Simulation summary

1. rutile VO2 in P42/mnm, W substituting for V, 25% W: AM05 DOS within ~0.4 eV of E_F 0.493 states/eV per atom, spin polarisation near the Fermi level 73.67 %, net magnetic moment of the simulation cell (spin only) 4.872 Bohr magnetons, max. atomic spin moment m_s 1.537 Bohr magnetons
2. orthorhombic Au₉Cu₂Ag in Cmmm: HSE06 V/N 16.7 Å3/atom
3. SrGa2Te4 in Cccm, neutral Te vacancy (site 1 of 2), 28-atom cell: r2SCAN average outward displacement of the defect's nearest neighbors 0.048 Å, maximum atomic displacement in the host lattice 0.859 Å
4. trigonal HfSnS₄ in P-3m1: HSE06+D3(BJ) calculated maximum bandgap in the neighbourhood of the Fermi energy 1.960 eV, calculated E_LUMO − E_HOMO 1.960 eV
5. Cd6SSe2Te3 in Cm, Mg substituting for Cd (site 5 of 6), 1 in 18: r2SCAN substitution energy E_sub -1.42 eV
6. monoclinic Au₂CuSn₃ in C2/m: PET-OMAD-S (machine-learned potential) enthalpy of formation -0.16 eV per atom
7. Au5Ag in P4/mmm: HISS DOS within ~0.4 eV of E_F 0.228 states/eV per atom
8. Co3Ga2Ge2 in Immm: PBEsol V/N 12.8 Å3/atom
9. Zr5TaCoGa2 in Cm, close pair: rMS-RPBEl (remark: doubtful: it includes the strain energy of another functional's geometry) binding energy E_b of the defect pair (negative for attraction) 0.376 eV
10. orthorhombic Ti₂V₂GaS₈ in Imm2, Hf_{Ti}, sublattice concentration 1/4: HSE06 (remark: doubtful: the run may have ended in a false, metastable or unconverged electronic or spin state) DOS within ~0.4 eV of E_F 0.040 states/eV per atom, spin polarisation near the Fermi level -63.87 %, net magnetic moment of the simulation cell (spin only) 6 Bohr magnetons, max. atomic spin moment m_s 2.053 Bohr magnetons
11. Li6NCl3 in P-3m1: r2SCAN lattice constant a 3.615 Å, cell length c 12.41 Å
12. tetragonal ZrTiCoPd in P4mm: r2SCAN lattice constant a 2.975 Å, cell length c 7.016 Å, density 8.141 g/cm3, avg. NN distance r_NN 2.617 Å, min. internuclear distance 2.471 Å